rev-vdW-DF2//r2SCAN+rVV10 run on HF-adsorbed hydroxylated hexagonal La2O3(0001) (3.3 HF nm⁻², rearranged OH termination), removal of one surface atom as H2O(g), 1.20 nm² cell (remark: not checked against measurements; a rebuilt layer, which a real surface needn't reach; an upper bound) finished: removal energy (at the easiest site found, with any ligands taken from the surface) = 1.16 eV
r2SCAN+rVV10 run on hydroxyl-covered monoclinic HfO2(-111) with OH densities of 2.3 nm⁻² (terminal) and 2.3 nm⁻² (bridging), surface O atom (bonded to 2 Hf, and to Hf of the adsorbate; 0.7 Å below the adsorbate-free surface's top heavy atom) beside the adsorbed product of the step O-H* + O-HfBr3* → (O)2HfBr2* + HBr (earlier: HfBr4 binds at O-H and loses Br as HBr), coverage 0.76 per nm² (remark: the product may have lower forms) finished: shortest bond length O-Hf = 2.10 Å, longest bond length O-Hf = 2.14 Å, bond length O-Hf (to the adsorbate) = 2.02 Å